Computed values

AlGe2 (Pmma, no. 51) / DFT (r2SCAN) / charge-current spin polarization Pj (majority spin positive) 0.00 % / lowest intraband plasma frequency over all polarization directions 1.50 eV / intraband plasma frequency maximised over crystal directions 4.85 eV / ρ × λ 29.3 10⁻¹⁶ Ω m² / product of bulk resistivity and mean free path along the most favourable axis 20.8 10⁻¹⁶ Ω m² / resistivity scaling figure of merit ρ0 × λ (worst axis) 156.9 10⁻¹⁶ Ω m²
Cu2ZnGe (Fm-3m, no. 225) / DFT (r2SCAN) / charge-current spin polarization Pj (majority spin positive) 0.00 % / lowest intraband plasma frequency over all polarization directions 7.12 eV / intraband plasma frequency maximised over crystal directions 7.12 eV / ρ × λ 9.7 10⁻¹⁶ Ω m² / product of bulk resistivity and mean free path along the most favourable axis 9.7 10⁻¹⁶ Ω m² / resistivity scaling figure of merit ρ0 × λ (worst axis) 9.7 10⁻¹⁶ Ω m²
Ta2In2CS2 (R-3m, no. 166) / DFT (r2SCAN) / charge-current spin polarization Pj (majority spin positive) 0.00 % / lowest intraband plasma frequency over all polarization directions 2.53 eV / intraband plasma frequency maximised over crystal directions 6.93 eV / ρ × λ 14.2 10⁻¹⁶ Ω m² / product of bulk resistivity and mean free path along the most favourable axis 10.4 10⁻¹⁶ Ω m² / resistivity scaling figure of merit ρ0 × λ (worst axis) 52.2 10⁻¹⁶ Ω m²
Ni2GeSi (P21/m) / DFT (r2SCAN) / charge-current spin polarization Pj (majority spin positive) 0.00 % / lowest intraband plasma frequency over all polarization directions 4.73 eV / intraband plasma frequency maximised over crystal directions 5.55 eV / ρ × λ 13.0 10⁻¹⁶ Ω m² / product of bulk resistivity and mean free path along the most favourable axis 11.0 10⁻¹⁶ Ω m² / resistivity scaling figure of merit ρ0 × λ (worst axis) 16.3 10⁻¹⁶ Ω m²